Computed values

Compound, Symmetry, System, Functional, Remark, Result
rhombohedral potassium erbium oxide KErO2, No. 166, uniaxial strain ε = +1.6% along [0001], vdW-DF2, -, net magnetization 0.75 Bohr magnetons per atom
monoclinic Cd2HgMg2S4Se, No. 5, "C2-ordered, unlike-pair fraction 56%", DFT-HSE06, -, calculated E_gap 0.99 eV
K2N2Cl, C2/m, "+2.25% uniaxial strain along [100], other dimensions held", PET-OMAD-S (machine-learned potential), -, energy relative to the unstrained structure 1.122 meV per atom; applied uniaxial stress (σ > 0 for tension) 0.680 GPa
monoclinic CaSF, No. 12, -, HSEsol+SOC, -, average volume per atom 18.2 Å³/atom
rhombohedral Hf2V3Rh intermetallic, No. 166, -0.5% (0001) biaxial strain, vdW-DF2, -, "near-Fermi-level density of states (DOS, window half-width ≈ 0.2 eV) 0.780 states/eV per atom"
orthorhombic NiCu6 intermetallic, No. 69, -, DFT (LDA), doubtful: it includes the strain energy of another functional's geometry, heat of formation 0.05 eV per atom
TiIrGe, Pnma, -, DFT-HSE06, -, "near-Fermi-level density of states (DOS, window half-width ≈ 0.4 eV) 0.510 states/eV per atom"
trigonal manganese gallium selenide Mn2Ga2Se5, No. 164, -, DFT-HSE06, not the ground state; doubtful: it includes the strain energy of another functional's geometry, heat of formation -0.82 eV per atom
rhombohedral scandium indium telluride Sc2InTe, No. 160, -, optB88-vdW, -, average volume per atom 25.8 Å³/atom
monoclinic Sn4Si9C, No. 8, uniaxial strain ε = -1.6% along [001], BEEF-vdW, -, energy relative to the unstrained structure 2.576 meV per atom; applied uniaxial stress (σ > 0 for tension) -2.275 GPa
monoclinic CCl3F3Si, No. 12, at a pressure of 2 GPa, r2SCAN+D3(BJ), -, lowest Γ-point phonon frequency excluding acoustic modes (imaginary reported as negative) 16.07 cm⁻¹
ScAgCu2F8, I-4, -, DFT-PBEsol, -, net magnetization 0.17 Bohr magnetons per atom
Pd4Co5, I4/mmm, no spin, LDA (VWN), -, "near-Fermi-level density of states (DOS, window half-width ≈ 0.2 eV) 2.812 states/eV per atom"
H4MnNBr3, P63, on the lattice of H4FeNBr3, DFT-HSE06, -, maximum atom-resolved spin moment 4.540 Bohr magnetons
rhombohedral rubidium lead chloride RbPbCl3, No. 167, -, DFT-HSE06, -, calculated E_gap 3.35 eV
Al2SSeTe, Cm, -, vdW-DF2, -, hole effective mass mh* harmonically averaged over directions 0.837 mₑ; shear modulus (VRH average) 17.64 GPa; VRH Young's modulus 43.73 GPa; ν (Hill average) 0.239; aggregate compressional wave velocity VP 3.902 km s⁻¹
monoclinic Si2GeC3, No. 8, "Cm-ordered, unlike-pair fraction 33%", DFT-r2SCAN, -, average volume per atom 10.8 Å³/atom
orthorhombic scandium aluminum nitride Sc2AlN3, No. 36, -, HSEsol, -, calculated lowest direct bandgap 1.825 eV
orthorhombic silver manganese titanium telluride AgMnTiTe4, No. 74, -, DFT-PBEsol, -, "near-Fermi-level density of states (DOS, window half-width ≈ 0.4 eV) 0.578 states/eV per atom; maximum atom-resolved spin moment 3.507 Bohr magnetons"
orthorhombic Mn3Fe2Co2 intermetallic, No. 69, uniaxial strain ε = +0.8% along [001], DFT-r2SCAN, -, average volume per atom 12.8 Å³/atom
trigonal TaNbS2Te2, No. 156, -, rev-vdW-DF2, -, "near-Fermi-level density of states (DOS, window half-width ≈ 0.4 eV) 0.787 states/eV per atom"
monoclinic titanium niobium carbide Ti3Nb2C4, No. 12, -3.6% (010) biaxial strain, PET-OMat-S (machine-learned potential), -, average volume per atom 11.2 Å³/atom
orthorhombic titanium iridium silicide TiIrSi, No. 62, uniaxial strain ε = +1% along [001], TPSS, -, "near-Fermi-level density of states (DOS, window half-width ≈ 0.4 eV) 0.648 states/eV per atom"
orthorhombic copper cadmium gallium sulfide CuCd2GaS4, No. 31, at the lattice parameters of CuCd2GaSe4, DFT-PBEsol, doubtful, k at 589 nm 0.652